Within GGA-PBEsol, Ti4RuAlC2 (P-6m2) (remark: without LO-TO splitting) is found to have a top zone-centre optical mode of 640 cm^-1.